formula, symmetry, theory, maximum spin moment within an atomic sphere [μB]
triclinic AgO6WZn2, P1, r2SCAN, 0.43